Calculated properties

formula & space group & theory & result \\
\hline
tetragonal BrI$_4$Ta & I4 & r2SCAN+D4 & magnitude of the lattice energy 72.6 kJ/mol; lattice energy E$_{latt}$ excluding the dispersion term 27.1 kJ/mol \\
triclinic Br$_6$IOV & P$\bar{1}$ & r2SCAN+D4 & magnitude of the lattice energy 158.4 kJ/mol \\
SiHF3 & R3m & optB86b-vdW & magnitude of the lattice energy 41.6 kJ/mol \\
monoclinic aluminum triiodide & P2$_1$/c & r2SCAN+D4 & magnitude of the lattice energy 97.5 kJ/mol \\
orthorhombic vanadium(V) bromide & Pmmn & r2SCAN+D4 & magnitude of the lattice energy 68.3 kJ/mol \\
triclinic Cl$_4$GaHg & P$\bar{1}$ & PBE+D3 & magnitude of the lattice energy 195.0 kJ/mol \\
triclinic As$_4$Cl$_{12}$O$_4$ & P$\bar{1}$ & r2SCAN+D4 & magnitude of the lattice energy 134.5 kJ/mol \\
monoclinic F$_7$SbXe & P2$_1$/m & r2SCAN+D4 & magnitude of the lattice energy 84.9 kJ/mol \\
hexagonal phosphorus(V) fluoride & P6$_3$/mmc & r2SCAN+D3 & magnitude of the lattice energy 38.7 kJ/mol \\
triclinic hexachlorobenzene & P$\bar{1}$ & r2SCAN+rVV10 & magnitude of the lattice energy 104.6 kJ/mol \\
trigonal trifluoroborane & P3$_1$21 & optB86b-vdW & magnitude of the lattice energy 37.1 kJ/mol \\
hydrogen bromide phase III & Cmc2$_1$ & r2SCAN+rVV10 & magnitude of the lattice energy 30.6 kJ/mol; lattice energy E$_{latt}$ excluding the dispersion term 17.7 kJ/mol \\
tetragonal HHgI & P4/nmm & r2SCAN+D4 & magnitude of the lattice energy 58.7 kJ/mol \\
triclinic Br$_6$GaGe$_2$I & P$\bar{1}$ & r2SCAN+D4 & magnitude of the lattice energy 214.4 kJ/mol \\
monoclinic C$_2$I$_3$O$_2$Os & Cm & r2SCAN+D3 & magnitude of the lattice energy 172.4 kJ/mol \\
orthorhombic arsenic pentachloride & Pmmn & r2SCAN+D4 & magnitude of the lattice energy 58.0 kJ/mol \\
triclinic AuCl$_7$Ta & P1 & r2SCAN+D4 & magnitude of the lattice energy 135.4 kJ/mol; lattice energy E$_{latt}$ excluding the dispersion term 44.7 kJ/mol \\
ReO3Cl & Pmn21 & r2SCAN+rVV10 & magnitude of the lattice energy 58.7 kJ/mol \\
rhombohedral mercury(II) iodide & R$\bar{3}$m & r2SCAN+D4 & magnitude of the lattice energy 34.1 kJ/mol \\
Au2I5Br & P1 & r2SCAN+rVV10 & magnitude of the lattice energy 160.9 kJ/mol \\
AlNbBr8 & Cmcm & r2SCAN+D4 & magnitude of the lattice energy 106.0 kJ/mol \\
PHSF2 & P21/c & r2SCAN+D4 & magnitude of the lattice energy 45.7 kJ/mol \\
orthorhombic HgC$_2$H$_6$ & Pnnm & r2SCAN+D3 & magnitude of the lattice energy 51.2 kJ/mol \\
cubic tetrafluorosilane & I$\bar{4}$3m & rev-vdW-DF2 & magnitude of the lattice energy 29.4 kJ/mol \\